{"compound": "migration of the O atom deeper into RuAl at its Al-terminated (100) surface", "system": "weakest-bound atom of a 9.8 atoms/nm² O adlayer (7 per supercell), from its preferred adsorption site to its preferred subsurface site in the top 2.15 Å, others still adsorbed", "method": "r²SCAN+rVV10 on rescaled rev-vdW-DF2 geometries", "remark": "not checked against measurements; the layer reconstructs the surface, and other reconstructions may be lower; a whole plane shifted sideways, so it may depend on the slab's size; the saddle leads to a state with another adatom moved", "overall activation energy (no ZPE) [eV]": 1.19}
{"compound": "TiO2 (anatase, (101) surface, no adsorbates)", "system": "ordered monolayer of the carboxylic acid C8H8O2 (R-COOH → RCOO* + H*, R = benzyl, H* on a surface anion), 2.58 × 10¹⁴ molecules/cm², 1 per cell", "method": "rev-vdW-DF2", "remark": "this kind of calculation missed its lab check; such changes were mostly too negative", "work function change upon coating (vacuum level shift, no band bending) [eV]": -1.29}
{"compound": "zinc-blende GaP", "space_group": "F-43m", "system": "Nb at the Ga position, total spin moment of 2 μB in the 0 charge state and 1 μB in the -1 charge state", "method": "HSE06", "remark": "the spin is unsure", "(0/−1) level relative to the valence band maximum [eV]": 2.15, "(0/−1) level's depth below the conduction band minimum [eV]": 0.11}
{"compound": "a-GeS2", "system": "one H2O molecule", "method": "r²SCAN+rVV10", "remark": "not checked against measurements; a learned potential made the glass", "E_sol (most stable site, vs. free gas, < 0 if bound, median of 5 cells) [eV]": -0.67, "E_sol + ΔZPE (lowest-energy site, free-gas reference, negative if bound, median of 5 cells) [eV]": -0.59}
{"compound": "low-cristobalite SiO2(101) (single-silanol coverage: 4.9 nm⁻²)", "system": "band of the O-H stretch of weakly hydrogen-bonded OH bonded to Si (the lower in wavenumber of 2 such; one mode per cell) at the reacting site before the step O-HfI3* + H → O-HfI2* + HI (earlier: HfI4 binds at O-H and loses I as HI), cell area 1.6 nm²", "method": "PBEsol", "remark": "such values missed their lab check in r2SCAN+rVV10", "harmonic frequency [1/cm]": 3420}
{"compound": "cubic Y2O3", "space_group": "Ia-3", "system": "Ca at the Y position next to F at the O position, charge -1, spin 1/2, on the Y site with 6 O at a mean 2.28 Å, about C1 symmetry, nucleus: Y with 6 O at 2.24 to 2.38 Å, 3.82 Å from the atom with the most spin", "method": "HSE06", "remark": "hardly checked against measurements for such a metal; the orbital term is left out, and may be large; the isotropic part lacks core polarization", "⁸⁹Y isotropic hyperfine coupling constant [MHz]": -24.0, "Y-89 axial HFCC b (A∥ = a_iso + 2b) [MHz]": -2.76}
{"compound": "pre-reactive complex for the protonolysis reaction Zr(NH2)F3 + NH3 → Zr(NH2)2F2 + HF in the gas phase", "system": "spin singlet", "method": "ωB97M-V//ωB97X-D3(BJ)", "remark": "not checked against measurements", "relative enthalpy at 298 K (vs. separated reactants) [kJ/mol]": -84.7}
{"compound": "TaC", "space_group": "Fm-3m", "system": "Cd diffusion by exchange with a vacancy, occupying the C lattice site, associated with a missing C atom", "method": "r2SCAN", "remark": "not checked against measurements; activation energies built on it missed their lab check", "activation energy for migration in three dimensions [eV]": 3.12, "peak energy of the highest impurity–vacancy exchange step, measured from the most strongly bound impurity–vacancy pair [eV]": 2.91}
{"compound": "layered hexagonal (held flat) Zn0.67Mg0.33O with Hf on 4.17% of the cation sites and compensating vacancies on 4.17% of the cation sites", "system": "stress-free, one quasi-random Zn28Mg16Hf2O48 cell", "method": "PBEsol", "remark": "not checked against measurements", "unit-cell dimension a [Å]": 3.453, "lattice parameter c [Å]": 4.394}
{"compound": "HF-loaded (7.6 per nm²) GaN(0001) with 75 % F coverage relative to top-layer Ga", "system": "1.05 nm² surface cell", "method": "r²SCAN+rVV10", "remark": "a rebuilt layer, which a real surface needn't reach; the polar slab has an unscreened field", "mean Bader charge of added H bonded to 1 N [e]": 0.43, "mean length of the H-N bonds formed by added H with N coordination number 1 [Å]": 1.022}
{"compound": "2H-AlN", "system": "O at the N position next to Zn at the Al position, charge 0, atom: Zn with 3 N at 1.96 to 1.98 Å and 1 O at 2.25 Å, part of the defect", "method": "HSE06 ΔSCF on r²SCAN geometries", "remark": "such values missed their lab check, which had only other elements", "Zn 2p XPS chemical shift vs. Zn on the Al site (q = -1) [eV]": 1.13}
{"compound": "monoclinic ZrO2", "system": "Ta at the Zr position next to the O vacancy, lowest-energy configuration for each charge state", "method": "HSE06", "remark": "not checked against measurements", "defect relaxation volume for q = 0 [Å^3]": -4.4}